According to HISS, V_As+H near the interface of Al2O3 and Ga-terminated GaAs(001) (1.7 Å below interface 1 on the GaAs side, top Al2O3/cation-terminated GaAs(001) interface) (remark: one site in one model; a metastable level in HSE06; includes a wider rearrangement of the stack; its depth differs with its charge; the same calculation in HSE06 missed its lab check) has a (-1/-2) charge transition level above the VBM of GaAs of 1.05 eV.
According to r2SCAN, V_Ga near the HfO2/(110)-oriented GaAs interface (distance 7.1 Å into GaAs from interface 2, (110) lower face of GaAs meeting HfO2, site coordinated by 4 As) (remark: one site in one model; the defect moves or rebonds away from this site; the same calculation in HSE06 missed its lab check) has a (+1/-2) charge transition level above the VBM of GaAs of 0.13 eV.